GaAs₁₋ₓSbₓ (x = 0.5625)/InₓAl₁₋ₓAs (x = 0.6875) heterostructure on a (110) InP substrate by HSE06+SOC => Ec(In₀.₆₈₇₅Al₀.₃₁₂₅As) - Ec(GaAs₀.₄₃₇₅Sb₀.₅₆₂₅) -0.205 eV, Ev(GaAs₀.₄₃₇₅Sb₀.₅₆₂₅) - Ev(In₀.₆₈₇₅Al₀.₃₁₂₅As) 0.534 eV, computed band gap Eg of GaAs₀.₄₃₇₅Sb₀.₅₆₂₅ 0.695 eV, computed band gap Eg of In₀.₆₈₇₅Al₀.₃₁₂₅As 1.024 eV
InₓGa₁₋ₓAs (x = 0.3125)/InₓAl₁₋ₓAs (x = 0.125) heterostructure on a (001) GaP₀.₅Sb₀.₅ substrate by HSE06+SOC => Ec(In₀.₁₂₅Al₀.₈₇₅As) - Ec(In₀.₃₁₂₅Ga₀.₆₈₇₅As) 0.610 eV, Ev(In₀.₃₁₂₅Ga₀.₆₈₇₅As) - Ev(In₀.₁₂₅Al₀.₈₇₅As) 0.453 eV, computed band gap Eg of In₀.₃₁₂₅Ga₀.₆₈₇₅As 0.803 eV, computed band gap Eg of In₀.₁₂₅Al₀.₈₇₅As 1.866 eV
Al0.875Ga0.125As0.5625P0.4375/In0.625Al0.375P on GaAs(110) by HSE06+SOC => Ec(In₀.₆₂₅Al₀.₃₇₅P) - Ec(Al₀.₈₇₅Ga₀.₁₂₅As₀.₅₆₂₅P₀.₄₃₇₅) 0.117 eV, Ev(Al₀.₈₇₅Ga₀.₁₂₅As₀.₅₆₂₅P₀.₄₃₇₅) - Ev(In₀.₆₂₅Al₀.₃₇₅P) -0.021 eV, computed band gap Eg of Al₀.₈₇₅Ga₀.₁₂₅As₀.₅₆₂₅P₀.₄₃₇₅ 1.983 eV, computed band gap Eg of In₀.₆₂₅Al₀.₃₇₅P 2.078 eV
β-Al0.75Ga1.25O3/β-Al0.5Ga1.5O3 on β-Ga2O3(010) by a dielectric-dependent hybrid+SOC => Ec(β-Al₀.₅Ga₁.₅O₃) - Ec(β-Al₀.₇₅Ga₁.₂₅O₃) -0.279 eV, computed band gap Eg of β-Al₀.₇₅Ga₁.₂₅O₃ 5.781 eV, computed band gap Eg of β-Al₀.₅Ga₁.₅O₃ 5.440 eV
Si0.96875Sn0.03125/Si0.78125Ge0.21875 on Si(001) by HSE06+SOC => Ec(Si₀.₇₈₁₂₅Ge₀.₂₁₈₇₅) - Ec(Si₀.₉₆₈₇₅Sn₀.₀₃₁₂₅) 0.076 eV, Ev(Si₀.₉₆₈₇₅Sn₀.₀₃₁₂₅) - Ev(Si₀.₇₈₁₂₅Ge₀.₂₁₈₇₅) -0.090 eV, computed band gap Eg of Si₀.₉₆₈₇₅Sn₀.₀₃₁₂₅ 0.971 eV, computed band gap Eg of Si₀.₇₈₁₂₅Ge₀.₂₁₈₇₅ 0.956 eV
InₓAl₁₋ₓAs (x = 0.125)/Al₀.₅₆₂₅Ga₀.₄₃₇₅As₀.₉₃₇₅Sb₀.₀₆₂₅ heterostructure on a (001) GaAs substrate by HSE06+SOC => Ec(Al₀.₅₆₂₅Ga₀.₄₃₇₅As₀.₉₃₇₅Sb₀.₀₆₂₅) - Ec(In₀.₁₂₅Al₀.₈₇₅As) 0.181 eV, Ev(In₀.₁₂₅Al₀.₈₇₅As) - Ev(Al₀.₅₆₂₅Ga₀.₄₃₇₅As₀.₉₃₇₅Sb₀.₀₆₂₅) -0.266 eV, computed band gap Eg of In₀.₁₂₅Al₀.₈₇₅As 1.869 eV, computed band gap Eg of Al₀.₅₆₂₅Ga₀.₄₃₇₅As₀.₉₃₇₅Sb₀.₀₆₂₅ 1.784 eV
KNbO₃/KₓNa₁₋ₓNbO₃ (x = 0.5) heterostructure on a (001) Sr₀.₅Pb₀.₅TiO₃ substrate by a dielectric-dependent hybrid+SOC (remark: this method failed a lab check: barrier for electrons) => Ec(K₀.₅Na₀.₅NbO₃) - Ec(KNbO₃) 0.107 eV
InₓAl₁₋ₓSb (x = 0.6875)/InₓAl₁₋ₓSb (x = 0.8125) heterostructure on a (001) In₀.₈₁₂₅Al₀.₁₈₇₅Sb substrate by HSE06+SOC => Ec(In₀.₈₁₂₅Al₀.₁₈₇₅Sb) - Ec(In₀.₆₈₇₅Al₀.₃₁₂₅Sb) -0.120 eV, Ev(In₀.₆₈₇₅Al₀.₃₁₂₅Sb) - Ev(In₀.₈₁₂₅Al₀.₁₈₇₅Sb) -0.018 eV, computed band gap Eg of In₀.₆₈₇₅Al₀.₃₁₂₅Sb 0.561 eV, computed band gap Eg of In₀.₈₁₂₅Al₀.₁₈₇₅Sb 0.423 eV
InAs0.6875P0.3125/In0.8125Ga0.1875As on InAs0.6875P0.3125(001) by HSE06+SOC => Ec(In₀.₈₁₂₅Ga₀.₁₈₇₅As) - Ec(InAs₀.₆₈₇₅P₀.₃₁₂₅) -0.115 eV, Ev(InAs₀.₆₈₇₅P₀.₃₁₂₅) - Ev(In₀.₈₁₂₅Ga₀.₁₈₇₅As) -0.121 eV, computed band gap Eg of InAs₀.₆₈₇₅P₀.₃₁₂₅ 0.605 eV, computed band gap Eg of In₀.₈₁₂₅Ga₀.₁₈₇₅As 0.369 eV
In₀.₁₂₅Al₀.₄₃₇₅Ga₀.₄₃₇₅Sb/GaSb heterostructure on a (001) GaSb substrate by HSE06+SOC => Ec(GaSb) - Ec(In₀.₁₂₅Al₀.₄₃₇₅Ga₀.₄₃₇₅Sb) -0.349 eV, Ev(In₀.₁₂₅Al₀.₄₃₇₅Ga₀.₄₃₇₅Sb) - Ev(GaSb) -0.141 eV, computed band gap Eg of In₀.₁₂₅Al₀.₄₃₇₅Ga₀.₄₃₇₅Sb 1.079 eV, computed band gap Eg of GaSb 0.589 eV
InₓAl₁₋ₓAs (x = 0.4375)/In₀.₆₂₅Al₀.₃₇₅As₀.₅₆₂₅P₀.₄₃₇₅ heterostructure on a (001) InP substrate by HSE06+SOC => Ec(In₀.₆₂₅Al₀.₃₇₅As₀.₅₆₂₅P₀.₄₃₇₅) - Ec(In₀.₄₃₇₅Al₀.₅₆₂₅As) -0.067 eV, Ev(In₀.₄₃₇₅Al₀.₅₆₂₅As) - Ev(In₀.₆₂₅Al₀.₃₇₅As₀.₅₆₂₅P₀.₄₃₇₅) 0.049 eV, computed band gap Eg of In₀.₄₃₇₅Al₀.₅₆₂₅As 1.528 eV, computed band gap Eg of In₀.₆₂₅Al₀.₃₇₅As₀.₅₆₂₅P₀.₄₃₇₅ 1.510 eV
GaAs/AlₓGa₁₋ₓAs (x = 0.125) heterostructure on a (001) GaAs substrate by HSE06+SOC => Ec(Al₀.₁₂₅Ga₀.₈₇₅As) - Ec(GaAs) 0.061 eV, Ev(GaAs) - Ev(Al₀.₁₂₅Ga₀.₈₇₅As) 0.073 eV, computed band gap Eg of GaAs 1.304 eV, computed band gap Eg of Al₀.₁₂₅Ga₀.₈₇₅As 1.439 eV
Zn₀.₆₂₅Mg₀.₃₇₅S₀.₅₆₂₅Te₀.₄₃₇₅/MgS heterostructure on a (001) Hg₀.₅Mg₀.₅S substrate by HSE06+SOC => Ec(MgS) - Ec(Zn₀.₆₂₅Mg₀.₃₇₅S₀.₅₆₂₅Te₀.₄₃₇₅) 0.315 eV, Ev(Zn₀.₆₂₅Mg₀.₃₇₅S₀.₅₆₂₅Te₀.₄₃₇₅) - Ev(MgS) 1.749 eV, computed band gap Eg of Zn₀.₆₂₅Mg₀.₃₇₅S₀.₅₆₂₅Te₀.₄₃₇₅ 2.315 eV, computed band gap Eg of MgS 4.379 eV
LaScO₃/PbZrO₃ heterostructure on a (001) PbSnO₃ substrate by a dielectric-dependent hybrid+SOC (remark: this method failed a lab check: barrier for electrons) => Ec(PbZrO₃) - Ec(LaScO₃) -1.824 eV
In₀.₄₃₇₅Ga₀.₅₆₂₅As₀.₈₇₅P₀.₁₂₅/InP heterostructure on a (110) InP substrate by HSE06+SOC => Ec(InP) - Ec(In₀.₄₃₇₅Ga₀.₅₆₂₅As₀.₈₇₅P₀.₁₂₅) 0.283 eV, Ev(In₀.₄₃₇₅Ga₀.₅₆₂₅As₀.₈₇₅P₀.₁₂₅) - Ev(InP) 0.430 eV, computed band gap Eg of In₀.₄₃₇₅Ga₀.₅₆₂₅As₀.₈₇₅P₀.₁₂₅ 0.671 eV, computed band gap Eg of InP 1.384 eV
AlAs/AlₓGa₁₋ₓAs (x = 0.875) heterostructure on a (001) AlP₀.₆₈₇₅Sb₀.₃₁₂₅ substrate by HSE06+SOC => Ec(Al₀.₈₇₅Ga₀.₁₂₅As) - Ec(AlAs) 0.066 eV, Ev(AlAs) - Ev(Al₀.₈₇₅Ga₀.₁₂₅As) -0.076 eV, computed band gap Eg of AlAs 1.966 eV, computed band gap Eg of Al₀.₈₇₅Ga₀.₁₂₅As 1.956 eV
InₓGa₁₋ₓAs (x = 0.3125)/AlAs heterostructure on a (110) GaAs substrate by HSE06+SOC => Ec(AlAs) - Ec(In₀.₃₁₂₅Ga₀.₆₈₇₅As) 0.331 eV, Ev(In₀.₃₁₂₅Ga₀.₆₈₇₅As) - Ev(AlAs) 0.736 eV, computed band gap Eg of In₀.₃₁₂₅Ga₀.₆₈₇₅As 0.901 eV, computed band gap Eg of AlAs 1.969 eV
InₓGa₁₋ₓAs (x = 0.6875)/In₀.₇₅Ga₀.₂₅As₀.₈₇₅P₀.₁₂₅ heterostructure on a (001) InP substrate by HSE06+SOC => Ec(In₀.₇₅Ga₀.₂₅As₀.₈₇₅P₀.₁₂₅) - Ec(In₀.₆₈₇₅Ga₀.₃₁₂₅As) 0.037 eV, Ev(In₀.₆₈₇₅Ga₀.₃₁₂₅As) - Ev(In₀.₇₅Ga₀.₂₅As₀.₈₇₅P₀.₁₂₅) 0.050 eV, computed band gap Eg of In₀.₆₈₇₅Ga₀.₃₁₂₅As 0.477 eV, computed band gap Eg of In₀.₇₅Ga₀.₂₅As₀.₈₇₅P₀.₁₂₅ 0.565 eV
InₓGa₁₋ₓAs (x = 0.75)/InAs heterostructure on a (001) InAs substrate by HSE06+SOC => Ec(InAs) - Ec(In₀.₇₅Ga₀.₂₅As) -0.002 eV, Ev(In₀.₇₅Ga₀.₂₅As) - Ev(InAs) 0.077 eV, computed band gap Eg of In₀.₇₅Ga₀.₂₅As 0.226 eV, computed band gap Eg of InAs 0.300 eV
AlAs₁₋ₓSbₓ (x = 0.8125)/AlₓGa₁₋ₓSb (x = 0.625) heterostructure on a (001) InAs substrate by HSE06+SOC => Ec(Al₀.₆₂₅Ga₀.₃₇₅Sb) - Ec(AlAs₀.₁₈₇₅Sb₀.₈₁₂₅) 0.111 eV, Ev(AlAs₀.₁₈₇₅Sb₀.₈₁₂₅) - Ev(Al₀.₆₂₅Ga₀.₃₇₅Sb) -0.301 eV, computed band gap Eg of AlAs₀.₁₈₇₅Sb₀.₈₁₂₅ 1.472 eV, computed band gap Eg of Al₀.₆₂₅Ga₀.₃₇₅Sb 1.282 eV
Si₁₋ₓGeₓ (x = 0.78125)/Si₁₋ₓGeₓ (x = 0.59375) heterostructure on a (001) Si₀.₄₆₈₇₅Ge₀.₅₃₁₂₅ substrate by HSE06+SOC => Ec(Si₀.₄₀₆₂₅Ge₀.₅₉₃₇₅) - Ec(Si₀.₂₁₈₇₅Ge₀.₇₈₁₂₅) -0.086 eV, Ev(Si₀.₂₁₈₇₅Ge₀.₇₈₁₂₅) - Ev(Si₀.₄₀₆₂₅Ge₀.₅₉₃₇₅) 0.196 eV, computed band gap Eg of Si₀.₂₁₈₇₅Ge₀.₇₈₁₂₅ 0.847 eV, computed band gap Eg of Si₀.₄₀₆₂₅Ge₀.₅₉₃₇₅ 0.956 eV
Cd₀.₁₂₅Mg₀.₈₇₅Se₀.₈₇₅Te₀.₁₂₅/CdS₁₋ₓSeₓ (x = 0.875) heterostructure on a (001) CdS₀.₁₂₅Se₀.₈₇₅ substrate by HSE06+SOC => Ec(CdS₀.₁₂₅Se₀.₈₇₅) - Ec(Cd₀.₁₂₅Mg₀.₈₇₅Se₀.₈₇₅Te₀.₁₂₅) -1.068 eV, Ev(Cd₀.₁₂₅Mg₀.₈₇₅Se₀.₈₇₅Te₀.₁₂₅) - Ev(CdS₀.₁₂₅Se₀.₈₇₅) -0.258 eV, computed band gap Eg of Cd₀.₁₂₅Mg₀.₈₇₅Se₀.₈₇₅Te₀.₁₂₅ 2.771 eV, computed band gap Eg of CdS₀.₁₂₅Se₀.₈₇₅ 1.446 eV
Hg₀.₅Mg₀.₅Se₀.₁₂₅Te₀.₈₇₅/In₀.₇₅Al₀.₂₅As₀.₁₂₅Sb₀.₈₇₅ heterostructure on a (110) InSb substrate by HSE06+SOC (remark: this method failed a lab check: barrier for electrons) => Ec(In₀.₇₅Al₀.₂₅As₀.₁₂₅Sb₀.₈₇₅) - Ec(Hg₀.₅Mg₀.₅Se₀.₁₂₅Te₀.₈₇₅) -0.338 eV
β-Al1.5In0.5O3/β-AlIn0.5Ga0.5O3 on β-Al1.5In0.5O3(001) by a dielectric-dependent hybrid+SOC => Ec(β-AlIn₀.₅Ga₀.₅O₃) - Ec(β-Al₁.₅In₀.₅O₃) -0.654 eV, computed band gap Eg of β-Al₁.₅In₀.₅O₃ 6.105 eV, computed band gap Eg of β-AlIn₀.₅Ga₀.₅O₃ 5.141 eV